Calculated properties

As_2O≡Ga• defect near the interface of Al2O3 on cation-ended In0.5Ga0.5As(001), 0.5 Å into the In0.5Ga0.5As from interface 2, the lower cation-terminated (001) face of In0.5Ga0.5As against Al2O3, total charge 0, reaction: Ga-F + H2O → Ga-OH + HF by RPBE (remark: one path at one site in one model; an end point may not be fully relaxed; the path dips below its end; not checked against measurements) → relative energy of the final state (zero = neutral passivated site alone + H2O gas) 0.73 eV
a Si dangling bond (backed by three O) near the interface of SiO2 on Si0.5Ge0.5(001) strained to Si, 3.6 Å into the amorphous SiO2 from interface 2, total charge 0, reaction: Si-H + H2O → Si-OH + H2 by HISS (remark: one path at one site in one model; an end point may not be fully relaxed; the products have a lower arrangement; not checked against measurements) → relative energy of the final state (zero = neutral passivated site alone + H2O gas) -0.59 eV